Relaxed structures from a DFT study of these cases:
- N on Si's site with added H near the interface of Si4O5N2 on Si(001)
- N on Si's site near the interface of Si4O5N2 on Si(001)

They can include metastable forms and reference structures, such as a clean host or a free molecule. Learned potentials proposed many of the starting structures, and made any amorphous part.

A periodic cell (H7N23O54Si153), relaxed in HSE06:
237
Lattice="11.5491 0 0 0 11.5491 0 -0.5436 -0.5228 28.8671" pbc="T T T"
O 10.912 7.276 0.112
O 3.305 11.327 0.345
O 0.401 11.364 0.334
Si 10.307 11.417 0.525
Si 9.306 3.83 0.552
O 5.161 6.045 0.618
Si 4.946 11.254 0.631
Si 2.201 3.583 0.67
Si 4.584 7.553 0.68
Si 5.177 3.304 0.825
Si 9.482 7.447 0.968
Si 2.286 7.602 1.053
Si 1.853 11.366 1.146
Si 9.576 1.795 1.83
O 5.563 8.091 1.864
Si 9.57 9.572 1.971
Si 5.487 1.474 2.135
Si 5.478 5.246 2.052
Si 1.817 5.538 2.058
Si 9.398 5.52 2.208
Si 1.859 1.846 2.253
Si 5.544 9.681 2.307
Si 1.834 9.442 2.412
Si 7.59 1.736 3.274
Si 11.369 1.875 3.428
Si 7.413 5.612 3.417
Si 11.412 5.571 3.436
Si 7.631 9.665 3.406
Si 3.672 5.575 3.538
Si 11.349 9.467 3.536
Si 3.718 1.74 3.656
Si 3.708 9.589 3.771
Si 7.515 3.667 4.748
Si 7.515 7.619 4.713
Si 11.375 -0.083 4.802
Si 7.593 -0.047 4.839
Si 11.37 7.508 4.826
Si 3.728 3.7 4.949
Si 11.394 3.72 4.875
Si 3.719 7.531 4.9
Si 3.665 -0.078 5.09
Si 9.422 7.549 6.147
Si 9.49 -0.082 6.213
Si 9.431 3.723 6.178
Si 1.75 7.549 6.202
Si 5.665 7.574 6.207
Si 1.68 -0.092 6.278
Si 5.681 -0.091 6.273
Si 1.763 3.704 6.257
Si 5.678 3.696 6.253
Si 1.723 9.49 7.549
Si 9.463 9.494 7.52
Si 1.739 1.806 7.64
Si 9.471 1.822 7.59
Si 1.763 5.651 7.6
Si 5.676 5.655 7.59
Si 9.439 5.653 7.556
Si 5.646 9.495 7.585
Si 5.664 1.807 7.658
Si 3.713 5.67 8.943
Si 11.37 5.665 8.946
Si 3.663 9.516 8.885
Si 7.576 9.496 8.94
Si 11.372 9.503 8.918
Si 3.69 1.814 8.961
Si 7.592 1.787 9.013
Si 11.373 1.813 8.982
Si 7.57 5.663 8.984
Si -0.156 -0.138 10.315
Si 3.703 -0.135 10.275
Si -0.179 3.735 10.316
Si 3.66 3.745 10.324
Si 7.559 3.735 10.334
Si -0.153 7.615 10.303
Si 3.672 7.627 10.289
Si 7.591 7.603 10.337
Si 7.602 -0.168 10.363
Si 5.617 -0.158 11.647
Si 1.796 -0.097 11.646
Si 5.605 3.718 11.647
Si 5.614 7.679 11.619
Si 9.476 3.705 11.695
Si 1.716 3.77 11.71
Si 1.753 7.621 11.699
Si 9.526 7.625 11.717
Si 9.534 -0.202 11.761
Si 5.515 5.722 12.866
Si 1.749 1.81 13.035
Si 5.584 1.759 12.985
Si 9.443 1.765 13.046
Si 9.541 5.665 12.987
Si 1.89 9.572 13.046
Si 1.649 5.703 13.101
Si 5.722 9.54 13.105
Si 9.637 9.454 13.24
Si 7.495 5.787 14.046
Si 3.649 5.693 14.309
Si 7.48 1.709 14.367
Si -0.188 1.753 14.389
Si 3.69 1.817 14.379
Si 3.796 9.495 14.456
Si 7.645 9.607 14.546
Si -0.261 5.571 14.608
Si 0.129 9.511 14.589
Si 7.305 3.847 15.253
Si 7.575 7.524 15.614
Si 3.619 3.78 15.691
Si -0.155 -0.097 15.814
Si 3.743 -0.083 15.76
Si 3.506 7.533 15.775
Si 11.245 3.538 15.863
N 11.163 6.798 15.901
Si 7.629 -0.016 16.058
Si 0.981 7.89 16.227
Si 9.013 3.766 16.735
Si 9.604 6.916 16.715
Si 5.598 4.448 16.763
Si 5.68 6.818 16.929
Si 1.783 0.245 17.003
H 1.872 1.737 16.997
Si 1.706 4.082 17.039
H 1.632 5.561 17.223
Si 5.556 -0.023 17.27
N 9.184 5.337 17.388
Si 9.681 -0.05 17.463
O 8.23 2.675 17.748
O 1.051 8.278 17.832
O 5.3 10.108 18.108
O 6.005 3.937 18.303
N 9.794 7.536 18.341
N 5.597 1.324 18.43
O 9.522 10.152 18.357
O 2.057 3.521 18.532
O 6.192 6.94 18.491
O 10.194 1.071 18.572
Si 6.837 2.574 18.593
Si 9.61 5.92 18.907
Si 1.808 -0.033 19.329
O 3.258 8.677 19.262
Si 9.394 8.868 19.332
O 10.995 5.259 19.415
Si 1.627 8.45 19.352
Si 4.34 9.893 19.42
N 3.518 -0.137 19.596
Si 4.503 1.271 19.803
Si 7.086 7.049 19.842
N 7.789 8.638 19.91
N 1.003 1.458 19.979
Si 1.909 2.99 20.044
N 1.109 10.021 19.955
Si 10.829 1.28 20.066
O 7.339 2.312 20.1
N 8.416 5.907 20.096
O 1.212 7.094 20.247
N 3.453 2.467 20.611
O 7.483 -0.337 20.735
Si 0.383 5.686 20.666
O 10.362 8.986 20.683
O 5.348 9.584 20.653
O 10.552 -0.042 20.944
O 10.123 2.464 20.916
O 1.32 4.323 20.885
H 6.112 6.871 20.92
Si 6.951 9.697 20.955
Si -0.129 10.162 21.137
Si 7.011 1.15 21.206
N 5.337 1.097 21.346
Si 8.99 5.644 21.694
N 10.743 5.904 21.95
H 2.9 0.446 22.107
Si 3.86 1.552 22.089
O 8.624 4.15 22.196
Si 9.215 2.653 22.265
O 7.966 1.62 22.422
O 8.066 6.682 22.526
O 7.236 9.233 22.496
O 0.562 10.315 22.615
Si 7.185 7.809 23.267
O 5.603 7.414 23.354
O 3.934 2.013 23.649
O 10.102 2.443 23.588
H 1.314 4.838 23.647
Si 10.947 6.186 23.652
O 10.774 7.768 24.018
Si 0.997 10.861 24.112
H 7.045 4.4 24.302
N 0.835 5.476 24.267
O 3.213 8.079 24.337
O 2.486 -0.072 24.372
O 9.631 5.563 24.393
O 0.012 0.515 24.532
Si 4.693 7.506 24.687
Si 3.565 1.02 24.922
Si 10.48 1.638 24.931
N 7.804 7.765 24.87
N 7.099 4.962 25.138
N 0.87 9.469 25.098
Si 8.37 6.104 25.263
Si 10.895 8.745 25.312
O 4.893 0.243 25.425
O 4.598 6.025 25.373
Si 2.182 8.484 25.541
O 9.774 9.895 25.454
O 9.222 0.901 25.633
N 5.36 8.619 25.819
Si 1.33 5.533 25.925
O 11.055 2.72 25.975
Si 7.043 8.834 26.01
N 7.263 10.555 26.031
O 3.037 1.942 26.141
Si 5.735 5.144 26.155
O 1.805 7.052 26.204
O 2.459 4.45 26.349
Si 8.896 10.999 26.269
Si 5.914 -0.087 26.657
O 10.897 7.88 26.669
O 2.94 9.351 26.661
N 5.093 3.677 26.788
N 8.863 6.164 26.888
Si 3.396 3.293 27
N -0.016 5.226 26.96
Si 4.44 9.096 27.178
O 6.455 1.298 27.301
Si -0.401 3.589 27.328
O 6.3 6.022 27.408
Si 10.452 6.49 27.378
O 7.453 8.373 27.517
Si 6.06 2.753 27.93
Si 7.635 6.793 27.911
N 5.083 10.534 27.885
O 9.222 10.99 27.861
O 0.695 2.855 28.246
O 4.379 7.899 28.243
O 9.848 3.564 28.254
O 7.41 3.422 28.508
H 1.213 7.301 28.564
N 3.179 3.017 28.721

A periodic cell (H7N23O54Si153, charge -1, net moment 1 μB), relaxed in HSE06:
237
Lattice="11.5491 0 0 0 11.5491 0 -0.5436 -0.5228 28.8671" pbc="T T T"
O 10.9 7.276 0.129
O 3.291 11.319 0.336
O 0.382 11.356 0.33
Si 10.288 11.418 0.524
Si 9.297 3.83 0.564
O 5.154 6.039 0.616
Si 4.933 11.249 0.629
Si 2.198 3.572 0.656
Si 4.573 7.546 0.676
Si 5.179 3.299 0.821
Si 9.463 7.443 0.977
Si 2.273 7.594 1.045
Si 1.837 11.357 1.14
Si 9.555 1.791 1.836
O 5.549 8.087 1.859
Si 1.796 5.528 2.045
Si 9.543 9.571 1.975
Si 5.469 1.468 2.135
Si 5.461 5.241 2.056
Si 1.839 1.839 2.243
Si 9.37 5.517 2.22
Si 5.521 9.675 2.31
Si 1.811 9.432 2.405
Si 7.566 1.726 3.285
Si 11.351 1.867 3.428
Si 7.386 5.603 3.434
Si 11.392 5.562 3.435
Si 7.604 9.66 3.418
Si 3.643 5.564 3.531
Si 11.326 9.459 3.534
Si 3.692 1.732 3.651
Si 3.68 9.577 3.769
Si 7.484 7.611 4.729
Si 7.481 3.653 4.766
Si 11.342 7.499 4.827
Si 11.348 11.457 4.804
Si 7.561 -0.054 4.856
Si 3.691 3.692 4.944
Si 11.367 3.712 4.877
Si 3.687 7.518 4.899
Si 3.629 -0.089 5.084
Si 9.465 -0.09 6.223
Si 9.406 3.711 6.186
Si 1.719 7.536 6.207
Si 9.396 7.539 6.157
Si 5.625 7.56 6.216
Si 1.649 -0.105 6.282
Si 5.633 -0.102 6.281
Si 1.732 3.692 6.263
Si 5.628 3.681 6.26
Si 9.434 9.485 7.531
Si 1.699 1.792 7.646
Si 9.445 1.813 7.605
Si 1.726 5.638 7.609
Si 5.63 5.638 7.6
Si 9.408 5.64 7.566
Si 1.686 9.476 7.557
Si 5.595 9.482 7.593
Si 5.592 1.794 7.67
Si 3.614 9.494 8.907
Si 7.53 9.489 8.933
Si 11.342 9.488 8.936
Si 3.62 1.787 9.004
Si 7.535 1.78 8.988
Si 11.35 1.798 9.008
Si 7.53 5.647 8.984
Si 3.669 5.651 8.963
Si 11.338 5.652 8.962
Si -0.184 -0.157 10.341
Si 3.625 -0.175 10.324
Si 7.55 -0.162 10.335
Si 7.513 3.709 10.323
Si 11.348 3.725 10.342
Si -0.192 7.599 10.324
Si 3.614 7.603 10.315
Si 7.546 7.594 10.326
Si 3.59 3.733 10.358
Si 5.577 -0.155 11.638
Si 5.559 3.7 11.639
Si 5.574 7.677 11.614
Si 1.733 -0.181 11.745
Si 9.43 3.663 11.681
Si 1.699 7.594 11.749
Si 9.466 7.62 11.709
Si 9.468 11.318 11.728
Si 1.662 3.788 11.794
Si 5.442 5.708 12.84
Si 9.467 5.629 12.939
Si 9.426 1.719 13.032
Si 5.548 1.755 12.995
Si 1.719 1.784 13.059
Si 5.688 9.55 13.089
Si 1.532 5.737 13.229
Si 1.752 9.47 13.194
Si 9.626 9.454 13.215
Si 7.428 5.751 14.002
Si 3.626 5.742 14.335
Si -0.209 1.637 14.399
Si 7.464 1.684 14.352
Si 3.662 1.838 14.412
Si 3.788 9.514 14.459
Si 7.631 9.602 14.501
Si 11.055 5.616 14.693
Si -0.023 9.098 14.757
Si 7.307 3.82 15.241
Si 7.619 7.502 15.537
Si 3.627 3.831 15.712
Si -0.134 11.246 15.749
Si 3.747 -0.073 15.784
Si 11.224 3.478 15.816
Si 3.869 7.579 15.816
Si 7.65 -0.04 16.035
Si 9.638 6.805 16.511
Si 1.645 7.487 16.595
Si 9.038 3.712 16.71
Si 5.637 4.441 16.767
Si 5.865 6.786 16.896
Si 1.756 0.192 16.995
H 1.752 1.689 16.974
Si 1.659 4.172 16.981
N 1.363 5.875 17.177
Si 5.589 -0.037 17.261
Si 9.75 -0.054 17.398
N 9.237 5.282 17.371
O 8.25 2.635 17.73
H 0.689 5.946 17.936
O 1.333 8.349 17.975
O 5.349 10.103 18.127
N 9.887 7.522 18.179
O 6.038 3.931 18.313
O 9.598 10.167 18.319
N 5.641 1.318 18.419
O 10.25 1.075 18.521
O 1.975 3.596 18.494
O 6.277 6.957 18.481
Si 6.87 2.567 18.582
Si 9.674 5.951 18.84
Si 9.5 8.846 19.219
Si 1.864 -0.039 19.335
O 11.069 5.345 19.423
Si 1.792 8.463 19.519
O 3.419 8.655 19.496
Si 4.444 9.917 19.479
N 3.579 -0.128 19.596
Si 4.545 1.29 19.776
Si 7.172 7.096 19.815
N 7.898 8.67 19.858
Si 10.87 1.27 20.018
N 1.045 1.464 19.962
Si 1.925 3.009 19.997
O 7.375 2.335 20.095
N 8.51 5.969 20.068
N 1.231 10.033 20.055
O 1.315 7.099 20.38
N 3.483 2.492 20.559
O 10.46 8.952 20.592
Si 0.443 5.704 20.711
O 5.488 9.658 20.689
O 7.583 -0.292 20.751
O 10.59 -0.061 20.888
O 10.157 2.442 20.889
O 1.347 4.317 20.898
H 6.209 6.939 20.907
Si 7.095 9.727 20.936
Si -0.093 10.153 21.123
Si 7.048 1.179 21.201
N 5.371 1.129 21.33
Si 9.045 5.663 21.666
N 10.784 5.912 21.971
H 2.913 0.481 22.073
Si 3.881 1.578 22.052
O 8.683 4.162 22.148
Si 9.256 2.66 22.234
O 7.985 1.661 22.428
O 8.101 6.66 22.531
O 7.372 9.228 22.473
O 0.507 10.315 22.645
Si 7.238 7.816 23.25
O 5.642 7.466 23.336
O 3.948 2.021 23.624
O 10.14 2.445 23.565
H 1.311 4.805 23.674
Si 10.966 6.18 23.671
O 10.792 7.758 24.05
Si 0.991 10.868 24.118
O 2.489 -0.064 24.345
H 7.068 4.396 24.297
N 0.853 5.469 24.281
O 3.231 8.084 24.327
O 9.652 5.55 24.408
O 0.027 0.53 24.572
Si 4.719 7.519 24.665
Si 3.571 1.028 24.894
Si 10.479 1.651 24.925
N 7.826 7.762 24.867
N 7.118 4.955 25.136
N 0.882 9.476 25.109
O 4.625 6.027 25.334
Si 8.387 6.1 25.264
Si 10.909 8.749 25.333
O 4.89 0.242 25.414
Si 2.198 8.488 25.532
O 9.785 9.899 25.465
O 9.214 0.905 25.61
N 5.375 8.615 25.817
Si 1.34 5.538 25.937
O 11.015 2.747 25.976
Si 7.057 8.832 26.002
N 7.265 10.555 26.022
O 3.043 1.953 26.113
Si 5.746 5.144 26.139
O 1.814 7.061 26.199
Si 8.896 11.009 26.262
O 2.472 4.462 26.359
Si 5.91 -0.091 26.649
O 10.905 7.894 26.698
O 2.958 9.354 26.651
N 5.099 3.681 26.78
N 8.872 6.165 26.892
Si 3.403 3.291 26.994
N -0.006 5.237 26.976
Si 4.452 9.088 27.175
O 6.448 1.296 27.291
Si -0.404 3.599 27.336
O 6.303 6.025 27.393
Si 10.457 6.498 27.395
O 7.463 8.374 27.512
Si 6.063 2.753 27.923
Si 7.637 6.792 27.908
N 5.086 10.53 27.883
O 9.211 11.012 27.856
O 0.708 2.844 28.216
O 4.378 7.888 28.236
O 9.871 3.583 28.297
O 7.424 3.416 28.483
H 1.207 7.298 28.554
N 3.183 3.005 28.712

A periodic cell (H7N23O54Si153, charge -2), relaxed in HSE06:
237
Lattice="11.5491 0 0 0 11.5491 0 -0.5436 -0.5228 28.8671" pbc="T T T"
O 10.916 7.277 0.117
O 0.404 11.348 0.326
O 3.31 11.313 0.346
Si 10.31 11.408 0.527
Si 9.309 3.824 0.559
O 5.162 6.033 0.614
Si 4.952 11.252 0.632
Si 2.197 3.571 0.659
Si 4.589 7.543 0.676
Si 5.173 3.295 0.823
Si 9.488 7.441 0.979
Si 2.294 7.581 1.053
Si 1.855 11.349 1.144
Si 9.585 1.784 1.831
O 5.589 8.082 1.84
Si 9.58 9.562 1.979
Si 5.495 1.466 2.132
Si 5.482 5.235 2.052
Si 1.824 5.518 2.058
Si 1.863 1.832 2.243
Si 9.405 5.509 2.215
Si 5.56 9.668 2.301
Si 1.84 9.423 2.406
Si 7.601 1.715 3.276
Si 11.381 1.854 3.429
Si 11.424 5.55 3.44
Si 7.42 5.588 3.425
Si 7.643 9.643 3.41
Si 3.679 5.551 3.539
Si 11.363 9.444 3.538
Si 3.722 1.719 3.648
Si 3.72 9.561 3.759
Si 7.53 7.594 4.722
Si 7.614 -0.071 4.839
Si 7.53 3.638 4.758
Si 11.387 7.485 4.832
Si 11.396 11.441 4.801
Si 3.741 3.673 4.948
Si 11.413 3.697 4.878
Si 3.733 7.507 4.899
Si 3.678 11.442 5.075
Si 9.515 -0.111 6.212
Si 9.456 3.693 6.184
Si 1.769 7.521 6.209
Si 5.677 7.541 6.211
Si 9.443 7.521 6.155
Si 1.782 3.672 6.263
Si 5.687 3.654 6.258
Si 1.702 11.425 6.276
Si 5.694 11.419 6.255
Si 9.491 9.468 7.527
Si 1.769 1.768 7.642
Si 9.514 1.787 7.593
Si 1.786 5.618 7.606
Si 5.691 5.616 7.589
Si 9.465 5.621 7.564
Si 1.748 9.462 7.557
Si 5.66 9.468 7.582
Si 5.679 1.748 7.651
Si -0.147 9.469 8.932
Si 3.686 9.479 8.898
Si 7.592 9.471 8.931
Si 3.715 1.744 8.971
Si 7.619 1.741 8.982
Si -0.131 1.767 8.999
Si -0.151 5.626 8.958
Si 3.736 5.624 8.951
Si 7.588 5.622 8.979
Si -0.108 -0.184 10.35
Si -0.122 3.691 10.328
Si 3.71 3.678 10.312
Si 7.588 3.674 10.303
Si -0.119 7.579 10.314
Si 3.699 7.586 10.294
Si 7.601 7.574 10.315
Si 3.706 11.357 10.323
Si 7.635 11.356 10.353
Si 5.657 -0.159 11.642
Si 5.655 3.696 11.637
Si 5.643 7.657 11.621
Si 9.5 3.641 11.658
Si 1.794 3.7 11.711
Si 1.793 7.545 11.715
Si 9.528 7.576 11.685
Si 1.813 -0.211 11.751
Si 9.56 11.291 11.766
Si 9.596 5.599 12.915
Si 5.56 5.697 12.866
Si 9.475 1.715 13.041
Si 5.601 1.755 12.999
Si 1.767 1.753 13.072
Si 1.741 5.616 13.089
Si 5.741 9.544 13.084
Si 1.881 9.424 13.175
Si 9.658 9.382 13.236
Si 7.572 5.769 14.011
Si 3.74 5.776 14.349
Si -0.184 1.652 14.431
Si 7.509 1.703 14.367
Si 3.711 1.857 14.418
Si -0.196 5.639 14.473
Si 3.876 9.453 14.494
Si 7.664 9.589 14.523
Si 0.067 9.158 14.704
Si 7.315 3.848 15.242
Si 7.728 7.51 15.582
Si 3.757 -0.082 15.747
Si 11.214 3.578 15.743
Si 3.613 3.857 15.718
Si -0.165 11.252 15.803
Si 3.859 7.567 15.885
Si 7.637 -0.033 16.048
Si 0.395 7.354 16.466
Si 9.035 3.837 16.71
Si 5.628 4.482 16.751
Si 5.879 6.832 16.845
Si 9.685 7.049 16.811
H 1.771 1.732 16.906
Si 1.587 4.269 16.934
Si 1.761 0.235 16.95
N 1.372 5.981 17.033
Si 5.554 -0.015 17.267
N 9.215 5.4 17.387
H 2.238 6.41 17.366
Si 9.677 -0.092 17.473
O 8.267 2.739 17.756
O 0.951 8.37 17.785
O 5.289 10.148 18.16
O 6.024 3.966 18.305
N 5.604 1.357 18.406
O 1.935 3.691 18.45
O 6.24 6.991 18.461
N 9.648 7.559 18.516
O 9.415 10.18 18.451
O 10.179 1.064 18.56
Si 6.86 2.606 18.57
Si 9.511 5.923 18.949
Si 1.766 0.031 19.278
Si 1.531 8.514 19.282
O 3.174 8.746 19.276
Si 9.305 8.911 19.449
Si 4.274 9.939 19.429
O 10.89 5.255 19.471
N 3.477 -0.069 19.585
Si 4.475 1.336 19.747
N 0.974 1.549 19.915
Si 1.866 3.094 19.946
Si 7.032 7.058 19.858
N 1.04 10.1 19.929
Si 10.809 1.343 20.039
N 7.712 8.652 20.041
O 7.345 2.313 20.084
N 8.313 5.861 20.142
O 1.124 7.162 20.231
N 3.418 2.559 20.523
Si 0.334 5.743 20.642
O 5.245 9.63 20.705
O 7.405 -0.324 20.807
O 10.293 9.084 20.785
O 10.077 2.522 20.893
O 1.302 4.398 20.861
H 6.019 6.86 20.903
O 10.559 0.063 20.993
Si 6.844 9.721 21.025
Si -0.155 10.241 21.141
Si 6.961 1.189 21.203
N 5.282 1.184 21.316
Si 8.951 5.652 21.71
Si 3.797 1.651 22.022
N 10.706 5.936 21.963
H 2.788 0.591 22.062
Si 9.187 2.667 22.253
O 8.607 4.171 22.268
O 7.918 1.659 22.424
O 8.052 6.707 22.561
O 7.123 9.268 22.58
O 0.558 10.359 22.623
Si 7.15 7.817 23.289
O 5.583 7.366 23.382
O 3.91 2.057 23.612
O 10.092 2.411 23.566
H 1.35 4.93 23.613
Si 10.929 6.205 23.649
O 10.761 7.785 24.032
Si 0.999 10.883 24.11
H 7.042 4.419 24.313
N 0.821 5.491 24.266
O 3.202 8.078 24.347
O 2.496 -0.057 24.353
O 9.634 5.581 24.428
O 0.024 0.53 24.579
Si 4.677 7.501 24.706
Si 3.568 1.053 24.879
Si 10.468 1.645 24.925
N 7.785 7.775 24.891
N 0.867 9.487 25.1
N 7.093 4.976 25.153
Si 8.363 6.123 25.274
Si 10.892 8.762 25.317
O 4.895 0.278 25.402
O 4.579 6.031 25.416
Si 2.168 8.493 25.545
O 9.767 9.907 25.461
O 9.212 0.91 25.64
N 5.346 8.628 25.822
Si 1.32 5.542 25.919
O 11.024 2.746 25.963
Si 7.028 8.843 26.023
N 7.253 10.563 26.037
O 3.039 1.961 26.113
Si 5.733 5.152 26.174
O 1.794 7.061 26.211
Si 8.886 11.008 26.273
O 2.451 4.462 26.354
Si 5.9 -0.075 26.643
O 10.893 7.901 26.681
O 2.927 9.36 26.666
N 5.091 3.683 26.794
N 8.857 6.185 26.901
Si 3.392 3.298 26.992
N -0.023 5.238 26.957
Si 4.426 9.104 27.18
O 6.449 1.303 27.297
Si -0.41 3.6 27.322
O 6.301 6.024 27.43
Si 10.45 6.505 27.381
O 7.431 8.384 27.535
Si 6.057 2.754 27.934
Si 7.632 6.806 27.928
N 5.072 10.545 27.874
O 9.217 10.991 27.865
O 0.694 2.86 28.227
O 4.366 7.901 28.239
O 9.85 3.573 28.262
O 7.413 3.413 28.511
H 1.228 7.271 28.56
N 3.177 3.004 28.711

A periodic cell (H6N22O54Si154), relaxed in r2SCAN:
236
Lattice="11.5491 0 0 0 11.5491 0 -0.5436 -0.5228 28.8671" pbc="T T T"
O 10.931 7.288 0.145
O 0.423 11.344 0.304
O 3.331 11.319 0.335
Si 10.328 11.41 0.507
Si 2.21 3.558 0.647
Si 9.318 3.84 0.557
O 5.176 6.025 0.59
Si 4.974 11.257 0.632
Si 4.598 7.535 0.655
Si 5.206 3.285 0.815
Si 9.493 7.442 0.996
Si 2.3 7.581 1.02
Si 1.872 11.345 1.127
Si 9.592 1.786 1.808
O 5.587 8.069 1.837
Si 5.499 5.23 2.031
Si 1.824 5.517 2.026
Si 9.586 9.568 1.963
Si 5.514 1.463 2.132
Si 1.868 1.824 2.232
Si 9.412 5.508 2.22
Si 5.57 9.66 2.287
Si 1.851 9.416 2.385
Si 7.616 1.712 3.26
Si 11.385 1.849 3.411
Si 11.435 5.546 3.425
Si 7.423 5.59 3.409
Si 7.652 9.639 3.389
Si 3.684 5.544 3.509
Si 11.371 9.441 3.517
Si 3.73 1.714 3.634
Si 3.726 9.555 3.742
Si 7.538 3.639 4.732
Si 7.536 7.592 4.7
Si 7.622 -0.079 4.814
Si 11.392 7.481 4.811
Si 11.399 11.436 4.783
Si 3.746 3.671 4.927
Si 11.42 3.691 4.858
Si 3.736 7.497 4.873
Si 3.684 11.435 5.058
Si 9.445 7.513 6.133
Si 1.788 3.664 6.241
Si 5.699 3.652 6.228
Si 9.459 3.689 6.159
Si 1.772 7.512 6.185
Si 5.681 7.53 6.18
Si 5.706 11.405 6.226
Si 9.514 11.428 6.193
Si 1.705 11.417 6.255
Si 9.465 5.614 7.541
Si 1.746 9.451 7.533
Si 5.664 9.45 7.548
Si 9.485 9.457 7.505
Si 5.7 1.74 7.607
Si 1.772 1.76 7.618
Si 9.505 1.783 7.565
Si 1.789 5.609 7.582
Si 5.702 5.611 7.563
Si 3.743 1.73 8.91
Si -0.151 5.613 8.93
Si 3.746 5.613 8.918
Si 7.585 9.448 8.909
Si -0.154 9.458 8.903
Si 3.692 9.467 8.86
Si 7.617 1.734 8.969
Si -0.143 1.757 8.96
Si 7.592 5.613 8.964
Si -0.142 3.674 10.293
Si 3.735 3.65 10.252
Si 7.568 3.67 10.298
Si -0.124 7.565 10.282
Si 3.715 7.577 10.257
Si 7.613 7.558 10.311
Si 7.623 11.334 10.322
Si -0.125 11.359 10.308
Si 3.732 11.355 10.261
Si 1.829 -0.177 11.646
Si 5.652 -0.159 11.622
Si 1.813 3.634 11.61
Si 9.483 3.611 11.642
Si 5.631 3.684 11.644
Si 5.647 7.647 11.606
Si 1.798 7.554 11.657
Si 9.549 7.562 11.692
Si 9.545 11.258 11.731
Si 1.78 5.556 12.932
Si 9.526 5.571 12.909
Si 5.543 5.7 12.872
Si 1.75 1.731 13.035
Si 5.56 1.741 13.008
Si 9.405 1.667 13.004
Si 1.944 9.485 13.049
Si 5.809 9.539 13.056
Si 9.694 9.366 13.246
Si 7.529 5.73 14.056
Si -0.237 1.529 14.332
Si -0.141 5.223 14.255
Si 3.667 5.732 14.32
Si 7.465 1.663 14.376
Si 3.657 1.85 14.433
Si 3.907 9.549 14.401
Si 0.213 9.354 14.635
Si 7.703 9.566 14.55
Si 7.221 3.804 15.261
Si 7.658 7.479 15.615
Si 11.114 3.321 15.732
Si 3.488 3.862 15.749
Si -0.142 -0.245 15.833
Si 3.757 -0.076 15.784
Si 3.766 7.644 15.767
Si 7.638 -0.064 16.079
Si 0.282 6.16 16.293
Si 1.459 8.048 16.358
Si 8.927 3.726 16.744
Si 5.53 4.447 16.792
Si 9.614 6.823 16.832
Si 1.779 0.212 17.036
H 1.862 1.708 17.027
Si 1.399 4.123 16.966
Si 5.79 6.81 16.952
Si 5.561 -0.058 17.307
Si 9.686 -0.114 17.481
N 9.063 5.252 17.5
O 8.193 2.599 17.75
O 1.251 8.556 17.922
O 5.292 10.098 18.192
O 5.987 3.937 18.32
N 5.586 1.317 18.439
O 9.522 10.109 18.41
O 1.825 3.703 18.504
O 6.217 6.957 18.532
N 9.725 7.473 18.466
O 10.188 1.046 18.56
Si 6.812 2.567 18.611
Si 9.516 5.849 19.008
Si 1.789 -0.004 19.375
Si 9.377 8.845 19.413
O 10.931 5.224 19.488
Si 1.672 8.522 19.488
O 3.309 8.676 19.498
Si 4.354 9.926 19.533
N 3.503 -0.109 19.638
Si 4.475 1.31 19.795
Si 7.052 7.065 19.922
N 0.972 1.513 19.97
Si 1.851 3.064 20.003
N 7.771 8.649 20.004
Si 10.797 1.31 20.062
O 7.31 2.353 20.128
N 1.114 10.077 20.077
N 8.334 5.873 20.198
O 1.167 7.122 20.264
N 3.422 2.544 20.536
Si 0.349 5.708 20.701
O 7.479 -0.286 20.776
O 10.346 9.014 20.762
O 5.363 9.666 20.774
O 10.061 2.502 20.886
O 1.309 4.363 20.927
O 10.524 0.007 20.975
H 6.046 6.91 20.972
Si 6.97 9.745 21.04
Si 6.976 1.197 21.24
Si -0.164 10.21 21.208
N 5.293 1.162 21.354
Si 8.97 5.653 21.774
N 10.726 5.924 21.994
H 2.789 0.599 22.089
Si 3.81 1.649 22.067
Si 9.204 2.663 22.278
O 8.616 4.164 22.292
O 7.933 1.656 22.461
O 8.076 6.721 22.591
O 7.282 9.297 22.582
O 0.496 10.37 22.694
Si 7.21 7.857 23.328
O 5.627 7.457 23.379
O 3.918 2.07 23.643
O 10.151 2.41 23.552
H 1.311 4.829 23.677
Si 10.964 6.207 23.688
O 10.797 7.791 24.042
Si 1.007 10.897 24.169
H 7.073 4.417 24.317
N 0.862 5.502 24.286
O 3.223 8.113 24.35
O 2.521 -0.067 24.363
O 9.657 5.579 24.443
O 0.067 0.567 24.645
Si 4.701 7.534 24.702
Si 3.579 1.05 24.91
Si 10.49 1.673 24.944
N 7.831 7.785 24.925
N 0.882 9.499 25.141
N 7.113 4.981 25.155
Si 8.387 6.118 25.304
Si 10.905 8.775 25.334
O 4.92 0.289 25.412
O 4.6 6.046 25.379
O 9.791 9.936 25.431
O 9.217 0.94 25.628
Si 2.196 8.516 25.562
N 5.376 8.64 25.833
Si 1.353 5.561 25.946
O 11.016 2.806 25.957
N 7.277 10.571 26.032
O 3.035 1.956 26.136
Si 7.057 8.852 26.05
Si 5.74 5.162 26.161
O 1.821 7.084 26.226
Si 8.906 11.029 26.255
O 2.479 4.474 26.369
Si 5.934 -0.061 26.65
O 10.885 7.918 26.7
O 2.957 9.392 26.676
N 5.105 3.687 26.784
N 8.873 6.171 26.93
Si 3.409 3.299 27.002
N 0.01 5.263 26.987
Si 4.455 9.12 27.185
O 6.499 1.317 27.291
Si -0.384 3.625 27.334
O 6.301 6.046 27.415
Si 10.465 6.516 27.407
O 7.457 8.394 27.564
O 9.242 11.004 27.845
Si 6.088 2.768 27.921
Si 7.635 6.804 27.946
N 5.108 10.559 27.882
O 0.729 2.842 28.197
O 4.389 7.904 28.23
O 9.892 3.599 28.296
O 7.439 3.455 28.484
H 1.231 7.297 28.534
N 3.201 2.996 28.72
